First-principles data

## H-terminated Si(001)-(2×1), reaction Si3H8(g) + H* → SiH3* + Si2H6(g) (exchange with a surface group; the molecule's Si atom gives one of its own H atoms to the leaving group, and takes the surface's) at a surface Ge atom next to Si, lateral cell area of 2.36 nm²
ωB97M-V//r2SCAN+rVV10 with a CCSD(T) cluster correction results
remark: not checked against measurements
E_ads before reaction (negative = bound): -0.58 eV
reaction energy from separated reactants to separated products: -0.42 eV
E_rxn with the gaseous product still adsorbed, relative to the separated reactants: -0.87 eV
energy of desorption of the gaseous product: 0.45 eV

## α-quartz SiO2(0001) with a geminal silanol density of 9.7 nm⁻², etch step (*O)2SiF2 + H2(g) → (*O)SiHF2 + *OH (H2 breaking the Si-O back bond), 1.44 nm² slab model
HSE06-D3(BJ)//r2SCAN+rVV10 with a ωB97M-V cluster correction results
remark: not checked against measurements
adsorption energy E_ads before reaction (negative = exothermic): -0.09 eV
reaction energy from separated reactants to product: 1.00 eV

## OH-covered wurtzite ZnO(0001) with 5.6 bridging OH groups per nm², reaction O-H* + SnMe(NMe2)3 → O-SnMe(NMe2)2* + HNMe2 (first ligand exchange), lateral cell area of 1.08 nm²
HSE06-D3(BJ)//r2SCAN+rVV10 results
remark: not checked against measurements; the polar slab has an unscreened field
E_ads before reaction (negative = bound): -1.99 eV
reaction energy from separated reactants to separated products: -1.73 eV
E_rxn with the gaseous product still adsorbed, relative to the separated reactants: -2.14 eV
energy of desorption of the gaseous product: 0.41 eV

## (111)-oriented germanium in which every top surface atom carries one H atom, etch step (*Ge)3GeH + HCl(g) → (*Ge)2GeHCl + *GeH (HCl breaking the Ge-Ge back bond), 1.25 nm² slab model
HSE06-D3(BJ)//r2SCAN+rVV10 results
remark: not checked against measurements
adsorption energy E_ads before reaction (negative = exothermic): -0.18 eV
reaction energy from separated reactants to product: 0.37 eV

## m-HfO2(-111), clean surface, etch step HF(g) → F (on 1 Hf) + H (on 1 O) (HF splitting its H-F bond, starting over Hf and O), A = 1.31 nm² per surface cell
RPBE//r2SCAN+rVV10 results
remark: not checked against measurements
E_ads before reaction (negative = bound): 0.10 eV
reaction energy from the separated reactants to the product: -1.48 eV

## 4H-SiC(0001) with single-bilayer steps and hydrogen passivation everywhere but the reaction site, reaction SiH2Cl2(g) → SiH2Cl* + Cl* (dissociative adsorption) at two neighbouring atoms of a step's edge (bare C and bare C), lateral cell area of 2.62 nm²
HSE06-D3(BJ)//r2SCAN+rVV10 results
remark: not checked against measurements
E_ads before reaction (negative = bound): -0.49 eV
reaction energy relative to the separated reactants: -2.09 eV

## Si(100)(2×1)-Cl, one Cl atop each dimer atom, etch step (*Si)2SiCl2 + Cl(g) → (*Si)SiCl3 + *Si• (Cl• breaking the Si-Si back bond; once the site has reacted with 1 Cl2), A = 1.18 nm² per surface cell
HSE06-D3(BJ)//r2SCAN+rVV10 results
remark: not checked against measurements; includes the strain of a crowded layer; without the halogen atom's spin-orbit coupling
E_ads before reaction (negative = bound): -0.33 eV

## hydroxylated α-Al2O3(0001), with 15.3 bridging OH per nm², reaction O-H* + SiMe3Cl → O-SiMe3* + HCl (first ligand exchange), 1.37 nm² cell
ωB97M-V//r2SCAN+rVV10 results
remark: not checked against measurements
E_ads before reaction (negative = bound): -0.55 eV
reaction energy from separated reactants to separated products: 0.20 eV
energy of reaction from isolated reactants to isolated products, at the best site identified: 0.03 eV

## AlN(10-10) passivated with NH2 on Al and H on N, one on each top-layer atom, reaction N-H* + HfCl4 → N-HfCl3* + HCl (first ligand exchange), lateral cell area of 0.93 nm²
r2SCAN+rVV10 results
remark: not checked against measurements
E_ads before reaction (negative = bound): -2.24 eV
energy of reaction from isolated reactants to isolated products, at the best site identified: -0.55 eV

## clean (10-10)-oriented GaN surface, reaction In(CH3)3(g) → In(CH3)2* + CH3* (dissociative adsorption; In(CH3)2 goes to the N atom and CH3 to the Ga atom) at two bonded surface atoms (bare Ga and bare N), lateral cell area of 1.32 nm²
ωB97M-V//r2SCAN+rVV10 results
remark: not checked against measurements
E_ads before reaction (negative = bound): -1.87 eV
reaction energy relative to the separated reactants: -2.71 eV

## clean Si(001)-(2×1) with one As atom in the nearest equivalent top-layer site not bonded to the reaction site, reaction BH3(g) → BH2* + H* (dissociative adsorption) at the two atoms of one dimer (bare Si and bare Si), lateral cell area of 2.36 nm²
r2SCAN+rVV10 results
remark: not checked against measurements
E_ads before reaction (negative = bound): -2.22 eV
reaction energy relative to the separated reactants: -2.20 eV

## F-terminated β-Ga2O3(010) (11.6 F/nm²), ligand transfer F* + TiCl4 → Cl* + TiFCl3, which hands Cl to a top Ga atom (originally bonded to 3 F and 2 O; already with 1 Cl in place of as many F), A = 1.37 nm² per surface cell
rev-vdW-DF2//r2SCAN+rVV10 results
remark: not checked against measurements; the surface is metastable, as it has a lower form
E_ads before reaction (negative = bound): -0.97 eV
energy change from the separated reactants to the products as adsorbed, desorption not included: -0.91 eV

## bare surface of noncrystalline InGaZnO4, etch step PF3(g) → F (on 1 In and 1 Zn) + PF2 (on 1 O) (PF3 breaking its P-F bond), 1.16 nm² slab model
RPBE//r2SCAN+rVV10 results
remark: not checked against measurements; one patch of a glass that a learned potential made
adsorption energy E_ads before reaction (negative = exothermic): 0.21 eV
reaction energy from separated reactants to product: -0.48 eV

## β-Si3N4(0001) surface with 6.0 NH2/nm² and 6.0 NH/nm², reaction N-SiH2(NEt2)* + N → N-SiH2(NEtCHMe)* + NH (hydrogen abstraction by a radical; following N-H* + SiH2(NEt2)2 → N-SiH2(NEt2)* + HNEt2; the grafted Si is bonded to one NH of the surface), lateral cell size 1.50 nm²
RPBE//r2SCAN+rVV10 results
remark: not checked against measurements; no other adsorption site was searched
adsorption energy E_ads of the reactant (negative = exothermic): -0.03 eV

## bare rutile SnO2(110), reaction SiMe3(NMe2) → SiMe3* + NMe2* (dissociative adsorption), lateral cell area of 1.29 nm²
rev-vdW-DF2//r2SCAN+rVV10 results
remark: not checked against measurements; sensitive to the slab's thickness
E_ads before reaction (negative = bound): -1.44 eV

## F-covered monoclinic ZrO2(-111), 18.0 F atoms/nm², ligand transfer F* + SiCl2(CH3)2 → Cl* + SiFCl(CH3)2, which hands Cl to a top Zr atom (originally bonded to 5 F and 3 O), A = 1.33 nm² per surface cell
RPBE//r2SCAN+rVV10 results
remark: not checked against measurements; the starting site has a lower form; the surface is metastable, as it has a lower form
E_ads before reaction (negative = bound): 0.30 eV
energy change from the separated reactants to the products as adsorbed, desorption not included: 1.00 eV
energy of reaction from isolated reactants to desorbed products, with the surface in its most stable structure found: 0.14 eV

## clean GaAs(001) beta2(2x4), reaction Al(CH3)3(g) → Al(CH3)2* + CH3* (dissociative adsorption; Al(CH3)2 goes to the As atom and CH3 to the Ga atom) at a threefold atom at the trench's edge and the dimer atom that it bears (bare Ga and bare As), lateral cell area of 2.55 nm²
RPBE//r2SCAN+rVV10 results
remark: not checked against measurements
E_ads before reaction (negative = bound): -0.07 eV
reaction energy relative to the separated reactants: -0.29 eV